Calculated properties

Task: estimate the DFT-PBE result for substitutional antimony on the tellurium site (next to 3 Ti) in a sheet of TiPtSe₂Te₂ (1 in 8).
Answer: density of states within about 0.4 eV of the Fermi level 0.372 states/eV per atom

Q: What does DFT-HSE06 give for Bi₃SbTe₆ in Pm?
A: The calculated band gap is 0.59 eV.